Computed values

[PBEsol] FeCoP₄ (space group P2/m), point defect Va_Co (q = 0), 24 atoms per supercell: mean outward displacement of first-shell atoms from the defect site = -0.080 Å, maximum atomic displacement in the host lattice = 0.170 Å
[HSE06] CdHg₃SSe₃ (space group Amm2) (remark: doubtful: the gap is so narrow that the bands may be inverted): harmonic average of the effective mass of holes over crystal directions = 0.080 m₀
[PBEsol] PbGe₂Br₆, point defect Va_Br (q = 0) (next to 3 Ge) in a sheet, 27 atoms per supercell: E_vac − E_CBM = 4.6 eV
[PBEsol+D3(BJ)] BiSeBr (space group P6₃mc), 2D sheet, 3-layer (remark: doubtful): E_vac − E_VBM = 6.3 eV
[BEEF-vdW] ZrTi₇C₄ (space group Pm), point defect Va_Ti (q = 0) (site 3 of 5), 36-atom cell, chemical potentials of the pure elements (remark: doubtful: it includes the strain energy of another functional's geometry): E_f = 4.3 eV
[PBEsol+DMFT] NiAu, film, in (001) orientation,, ca. 14 Å thick, outermost gold exchanged for silver: largest lasting magnetic moment of any d shell in the paramagnetic regime = 0.370 μ_B, largest unscreened (instantaneous) d-shell local moment = 1.020 μ_B, quasi-particle mass in units of the bare band mass = 2.476
[r²SCAN] In3GaO6 (space group R-3), Ge substituting for Ga (site 2 of 2), 1 in 4: lattice parameter along the a axis = 8.948 Å, lattice constant c = 10.64 Å, ⟨d⟩ from the doped site to its 6 NNs = 1.930 Å, atomic volume change ΔΩ/Ω_0 = 0.811 %
[AM05] Rb₂RhF₆ (space group P3̄m1): largest single-site spin moment (m_max) = 0.665 μ_B
[PBEsol] Ru₄Co₄Au (space group I4/mmm): volumetric mass density = 12.51 g cm⁻³, average distance from each atom to its closest neighbor = 2.502 Å, lattice parameter along the a axis = 7.839 Å, lattice constant c = 3.616 Å, Au–neighbour distance averaged over the 12 closest atoms = 2.657 Å, Co–neighbour distance averaged over the 12 closest atoms = 2.601 Å
[rev-vdW-DF2] ZrPtS₃Te (space group P3m1): calculated energy gap between occupied and unoccupied states = 0.000 eV
[BEEF-vdW] Fe₃PtAl₄ (space group P4/mmm): electronic density of states near the Fermi level (within about 0.4 eV) = 0.788 states/eV per atom, spin polarization ratio near the Fermi energy = -37.49 %, largest single-site spin moment (m_max) = 0.529 μ_B
[r²SCAN] (101̄0) NiAl₆ surface (space group R3̄), slab thickness = 10.5 Å: surface energy = 1.1 J m-2
[PET-OMAD-S (machine-learned potential)] Y5RuCu4 (space group P4/mmm): elastic modulus C44 = 36.38 GPa, Hill-averaged Poisson ratio = 0.299, polycrystalline longitudinal elastic wave velocity v_l = 4.349 km s⁻¹, polycrystalline transverse sound velocity = 2.329 km s⁻¹, elastic Debye temperature θ_D = 285.8 K
[PBEsol] Zr₆C₂N, film, in (101) orientation,, thickness ≈ 10 Å, indexed as {301} in the underlying tetragonal cell, Ge substituted for the outermost C: WF = 4.7 eV
[r2SCAN+D3(BJ)-ATM] Bi₂Si₃O₉ (space group P6₃/m): formation energy from the elements = -2.5 eV/atom
[RS-DDH] RbTl₂TaSe₄ (space group I4̄2m): photon energy at which the absorption coefficient reaches 10 μm⁻¹ = 3.570 eV, reflectance at 589 nm = 19.56 %, refractive index at 589 nm = 2.586, extinction coefficient k at 589 nm = 0.000, refractive index at 193 nm = 1.902, extinction coefficient k at 193 nm = 1.699